Within mTASK, Re substituting for Mg in rock-salt MgSe (Fm-3m) (1 in 16) is found to have a total spin moment per cell of 1.009 μB and a max. atomic spin moment ms of 0.959 μB.

Within optB88-vdW, orthorhombic ZrMo2VS8 (Pmm2, orthorhombic) is found to have a DOS within ~0.4 eV of EF of 0.553 states/eV per atom.

The (110) surface of MoPt3Cu2 (P4/mmm) (11.7 Å film) was studied in GGA-PBEsol, where its E_vac − EF equals 5.14 eV.

Hafnium replacing zirconium (Hf_Zr) in tetragonal ZrIrPt2 (P4/mmm, tetragonal) (substitution level 1/8) was studied in r2SCAN+SOC, where its substitution energy equals -0.16 eV.